First-principles data

Crystal  Symmetry  System  Method  Result
SrAg2SbAs  P4/nmm, tetragonal  (100) facet, 11.5 Å film  r²SCAN  specific surface energy 0.63 J/m²
In5P3AsSb  Cm, monoclinic  -  HSE06  a 14.21 Å; b-axis length 4.292 Å; cell length c 10.52 Å
Co2Ni2GeSi3  Fmm2, orthorhombic  (110) facet, 8.8 Å film  PET-OMat-S (machine-learned potential)  specific surface energy 1.04 J/m²
Sr2Ir3CuGa4  P-4m2  -  r²SCAN  density of states N(E) averaged over approximately EF ± 0.4 eV 0.427 states/eV per atom
ZnInSn  F-43m, cubic  substitutional lithium impurity at the zinc site (LiZn), 1 in 8  SevenNet-l3i5 (machine-learned potential)  substitutional energy -0.63 eV
Ni7Ge2Si  I4/mmm, tetragonal  (100) facet, 3.6 Å film  GGA-PBEsol  specific surface energy 1.96 J/m²
YAu2Al4Si  P4/nmm  -  r²SCAN  density of states N(E) averaged over approximately EF ± 0.4 eV 0.203 states/eV per atom
RuI3 (ruthenium triiodide)  R-3, rhombohedral  two-dimensional (2D) nanosheet, 2 layers  LDA  WF 5.47 eV
Mg2Pb3S3Se2  R-3m, rhombohedral  -  HSE06  a 4.049 Å; cell length c 50.60 Å; density 6.410 g/cm^3; average nearest-neighbour interatomic distance 2.817 Å; minimum nearest-neighbour distance 2.709 Å
Co3C2Se2O10  C2/m, monoclinic  substitutional iron impurity at the cobalt site (FeCo) (site 1 of 2), 1 in 6  vdW-DF2  cell spin magnetic moment 19 μ_B; largest atomic spin magnetic moment 3.589 μ_B
KAgF4 (potassium tetrafluoroargentate)  I4/mcm, tetragonal  substitutional cadmium impurity at the silver site (CdAg), 1 in 4  LDA  cell spin magnetic moment 1 μ_B; largest atomic spin magnetic moment 0.221 μ_B
MnGa12  Im-3, cubic  substitutional copper impurity at the manganese site (CuMn), 1 in 4  PBEsol+DMFT  maximum PM-phase persistent d-shell moment 1.977 μ_B; maximum equal-time d-shell moment 2.718 μ_B
AcOBr  P4/nmm  (100) surface, 4.3 Å film  r2SCAN+D3(BJ)-ATM  electron affinity 2.10 eV
MoAl5  C2/c, monoclinic  substitutional manganese impurity at the molybdenum site (MnMo), 1 in 6  HSEsol  density of states N(E) averaged over approximately EF ± 0.4 eV 0.225 states/eV per atom; electron spin polarization in an energy window around EF 9.76 %; cell spin magnetic moment 2.138 μ_B; largest atomic spin magnetic moment 3.456 μ_B
VAu3  P4/nmm, tetragonal  (100) facet, 7.8 Å film  HSE06  WF 4.60 eV
LaRhGa  P-62m, hexagonal  (10-10) facet, 6.1 Å film  PET-MAD-S 1.6 (machine-learned potential)  specific surface energy 1.12 J/m²